First-principles data

At the DFT-r2SCAN level, Ba3ZnO4 (space group R-3c) shows an ab-plane effective electron mass of 0.88 m0 and an electron effective mass along c of 1.3 m0.

At the r2SCAN+U level, FeZnMg6O8 (space group P4/mmm, no. 123) shows an ab-plane effective electron mass of 0.36 m0 and an electron effective mass along c of 0.40 m0.

At the r2SCAN+rVV10 level, PuAgI4 (space group P2/m, no. 10) shows an electron effective mass along b of 45 m0.

At the r2SCAN+U+rVV10 level, MnKBr2F (space group P4/mmm, no. 123) shows an ab-plane effective electron mass of 0.32 m0 and an electron effective mass along c of 0.58 m0.